Simulation summary

ZnS (zinc(II) sulfide) [P3m1], +2% biaxial (11-20) strain at constant perpendicular cell length / DFT-r2SCAN / calculated bandgap energy: 2.46 eV; vs observed: unstrained ZnS (phase not stated): band gap 3.67 eV (bulk)
BaFeSeO6 [P312] / PBEsol+U / lowest zone-center optical phonon frequency (negative if imaginary): 93.78 cm-1
Na3AuI2 [I4/mmm] / DFT (LDA) / calculated direct band gap: 2.816 eV
CuZn2BS4 [I-4] / DFT (LDA) / electron effective mass m*: 0.23 m_0
SrI2 [R-3m] / HSE06+BSE / n(589 nm) with excitonic effects: 2.072; vs observed: SrI2 (Pbca): refractive index 2.05 (at 435 nm, Eu-doped scintillator, at emission maximum)
LaAg2Al2 [I4/mmm], at 3 gigapascals / OFR2 / mean atomic volume: 20.3 Å³/atom
HfZrAsP [P63mc] / PET-OMat-S (machine-learned potential) / lowest zone-center optical phonon frequency (negative if imaginary): 79.52 cm-1
Ag4BC [P4/mmm] / HISS (remark: doubtful: it includes the strain energy of another functional's geometry) / mixing energy relative to Ag2B and Ag2C in the Fm-3m structure: -8.379 meV atom⁻¹
Lu2Si2O7 (lutetium disilicate) [Fd-3m] / DFT-HSE06 (remark: without LO-TO splitting) / highest Γ-point phonon frequency: 811 cm-1
WTaNbAl9 [Fmm2] / DFT-r2SCAN / E_form: -0.33 eV per atom
NaLuPoTe [R3m], 1 + 1 superlattice / HSE06+BSE (remark: doubtful) / binding energy of the first direct exciton: 0.352 eV / energy of the first bright exciton: 2.509 eV
Si4C3Ge [I-42m] / PBEsol on HSE06 bands + spin-orbit coupling (remark: doubtful) / μ_h,ab (300 K): 224.9 cm2/V·s / mobility of holes in the c direction at room temperature: 149.3 cm2/V·s / hole mobility along the stress direction at room temperature: 149.3 cm2/V·s / μ_p (⊥ stress, avg., 300 K): 224.9 cm2/V·s